Formula; Case; Functional; Remark; Initial-state O 1s binding energy relative to the average for oxygen in the defect-free film [eV]; O 1s binding energy shift without final-state effects, relative to the same atom in the absence of the defect [eV]
a-In-Zn-O (cation ratio In:Zn = 5:1); "O atom (bonded to 3 In; 3.97 Å from the defect) at interstitial H (charge +1; as a hydroxyl; nearest metals Zn at 2.4 Å, In at 2.6 Å, In at 2.7 Å, In at 3.0 Å and In at 3.1 Å)"; r²SCAN; "not checked against measurements; a learned potential made the glass; without the cell's charged background, about 0.2 eV higher per unit of positive charge; with the core hole its sign may differ"; 0.16; 0.19
a-Ga-Zn-O (cation ratio Ga:Zn = 2:1); "O atom (bonded to 2 Ga and 1 Zn; 2.96 Å from the defect) at interstitial H (charge -1; as a hydroxyl; nearest metals Ga at 2.4 Å, Ga at 2.4 Å, Ga at 2.7 Å, Zn at 2.8 Å and Ga at 3.1 Å)"; r²SCAN; "not checked against measurements; a learned potential made the glass; metals trap two of the electrons; includes a lasting rearrangement of the glass; without the cell's charged background, about 0.2 eV higher per unit of positive charge; with the core hole its sign may differ"; 0.17; 0.16